r²SCAN gives grain-boundary diffusion of In along the (10-12)[1-210] symmetric tilt boundary of hcp Ru (remark: this method missed its lab check) a segregation energy from its most stable site in bulk Ru (negative if bound) of -0.67 eV.